First-principles data

| Crystal | Symmetry | Functional | VB1–VB2 splitting [eV] |
|---|---|---|---|
| SrCaAsI | R3m | r2SCAN+rVV10 | 0.00 |